First-principles data

Compound & System & Functional & Remark & Impurity segregation energy, bulk Rh interstitial site as zero (negative = exothermic segregation) [eV] \\
\hline
O at the Rh/β-Si$_3$N$_4$ coincidence phase boundary, (111) plane of Rh against (0001) plane of β-Si$_3$N$_4$ & substitutional on Rh (0.3 Å from the interface plane, one solute per 1.56 nm²), 25:3 commensurate cells, misorientation 30°, Si$_3$N$_4$ strains 2% and 2% & DFT (r2SCAN) & not checked against measurements; an idealized interface, with no sites tried inside the Si3N4; the solute relaxes over 1 Å off that site & -2.30 \\